| compound | case | method | remark | harmonic free energy of adsorption at 10 Pa (200 °C) [eV] | harmonic free energy of adsorption at 10 Pa (300 °C) [eV] | harmonic free energy of adsorption at 10 Pa (400 °C) [eV] |
|---|---|---|---|---|---|---|
| cyclo[CH2CH2CH2CHCH] on the Al-terminated (110) surface of D0₂₃ ZrAl3 | - | optB88-vdW//rev-vdW-DF2 | the same calculation in rev-vdW-DF2 missed its lab check on binding energies | 0.25 | 0.52 | 0.79 |
| atomic I adsorbed on Al-terminated Ni2Al3(10-11) | - | RPBE//rev-vdW-DF2 | the same calculation in rev-vdW-DF2 missed its lab check on binding energies | -1.97 | -1.76 | -1.56 |
| N2 adsorbed on the Al-terminated NiAl(100) surface | - | r2SCAN+rVV10//rev-vdW-DF2 | the same calculation in rev-vdW-DF2 missed its lab check on binding energies | 0.11 | 0.36 | 0.61 |
| Al(C2H5)2(dmap) adsorbed on Al/Cu-terminated η2-CuAl(001) (axes b < c < a) | dmap: 1-dimethylamino-2-propoxide | r2SCAN+rVV10//rev-vdW-DF2 | the same calculation in rev-vdW-DF2 missed its lab check on binding energies | -0.86 | -0.55 | -0.25 |
| CF3CHCHC(CF3)O* on Al/Cu-terminated θ-CuAl2(101) | - | r2SCAN+rVV10//rev-vdW-DF2 | the same calculation in rev-vdW-DF2 missed its lab check on binding energies; the surface itself rearranges | -1.04 | -0.73 | -0.43 |
| Co(EtCp)2 adsorbed on Co/Si-terminated CoSi2(110) | - | r2SCAN+rVV10//rev-vdW-DF2 | the same calculation in rev-vdW-DF2 missed its lab check on binding energies | -0.19 | 0.12 | 0.42 |
| cyclo[CH(SiI3)CHCHCHCH]* on Si-terminated HfSi(210) (b < c < a setting) | - | optB88-vdW//rev-vdW-DF2 | the same calculation in rev-vdW-DF2 missed its lab check on binding energies | -1.20 | -0.89 | -0.59 |
| SiH3I adsorbed on Sc/Si-terminated ScSi(010) (axes c < a < b) | - | r2SCAN+rVV10//rev-vdW-DF2 | the same calculation in rev-vdW-DF2 missed its lab check on binding energies; a pose with a barely broken bond is lower; some starts fell apart, so it may be short-lived | -0.75 | -0.50 | -0.26 |